Simulation summary

Compound	Symmetry	System	Theory	Remark	Result
tantalum iridium germanide (Ta₃Ir₁₂Ge₂)	C222	-	r2SCAN meta-GGA	-	incompressibility 297 GPa
scandium zirconium nitride (ScZr₄N₄)	I4/m	-	r2SCAN meta-GGA	-	atomic volume 13 A^3/atom
Al₃Si₂AsS₂	P3m1	-	HSE06 hybrid DFT	-	theoretical lowest direct bandgap 1.43 eV; theoretical fundamental gap including spin–orbit effects 1.25 eV; mass density 2.52 g cm⁻³; decomposition energy (negative if stable) 47 meV atom⁻¹
vacancy-ordered double perovskite cesium hafnium iodide	-	(1 1 1) slab, against: water	band alignment in G0W0 (on r2SCAN's bands)	about 0.5 eV more on a face of like energy	O₂/H₂O redox energy at pH 7 relative to the G0W0 quasiparticle VBM 1.81 eV
lithium indium iodide (LiInI₂)	I4̄2d	(1 0 1) slab	r2SCAN+rVV10	perhaps lowered by a distortion	surface energy σ 0.2 J/m²
YGeTe	P-3m1	-	r2SCAN+D4	-	incompressibility 30 GPa
SbBr3	Pnma	-	HSE06 hybrid DFT	-	theoretical E_gap 3.9 eV
titanium molybdenum boride (TiMoB₂)	Amm2	-	r2SCAN meta-GGA	-	theoretical E_gap 0.0 eV
chromium molybdenum oxide (Cr₂MoO₆)	Pbcn	-	r2SCAN+U	-	theoretical lowest direct bandgap 1.00 eV
zirconium platinum nitride (Zr₂Pt₂N)	P3̄m1	-	r2SCAN meta-GGA	-	formation enthalpy -1.1 eV atom⁻¹
Y2V2O7	Fd-3m	-	HSE06 hybrid DFT	-	theoretical lowest direct bandgap 2.23 eV; mass density 5.26 g cm⁻³; decomposition energy (negative if stable) 49 meV atom⁻¹
ScSbO₃	R3m	N-for-O substitution (NO)	r2SCAN, against HSE06's band edges	-	acceptor level above the VBM 1.89 eV; energy depth of the deepest N-related level 1.89 eV
RuGe8Te2	P-3m1	-	r2SCAN with spin-orbit coupling	-	signed inversion gap at the r2SCAN level (positive if normal, negative if inverted) -0.09 eV
Ag₁₆Cd₇PdGe₈S₃₂	P1	-	HSEsol	-	theoretical E_gap 1.1 eV
B2 ScRh	Pm-3m	(221) surface	r2SCAN meta-GGA	-	work function φ 3.4 eV
Sr₂MgMoO₆ (strontium magnesium molybdate)	Fm3̄m	-	r2SCAN meta-GGA	-	incompressibility 144 GPa